First-principles data

r2SCAN+rVV10 gives a freestanding ZrO₂ membrane with (1̄01) faces and 8 cation layers, derived from the monoclinic P21/c polymorph (1 O per face in a 35 Å² surface unit cell, each replaced with 2 Cl) (remark: not checked against measurements) a surface stress along the 5.23 Å cell edge (tensile positive) of 1.34 N/m, a τ⊥ (surface stress normal to the 5.23 Å cell edge, tension positive) of 0.76 N/m and a magnitude of the surface shear stress along the 5.23 Å cell edge of 0.01 N/m.

r2SCAN+rVV10 predicts that a substrate-free film of 6 cation layers cut parallel to (100) from crystalline SnO₂ of the α-PbO₂ structure type (Pbcn) (HF adsorbed on both surfaces at 2 per 30 Å² each, indexed to lattice parameters 4.7, 5.7 and 5.2 Å) (remark: not checked against measurements) has a surface stress along the 5.23 Å cell edge (tensile positive) of -0.57 N/m, a τ⊥ (surface stress normal to the 5.23 Å cell edge, tension positive) of 0.88 N/m and a magnitude of the surface shear stress along the 5.23 Å cell edge of 0.00 N/m.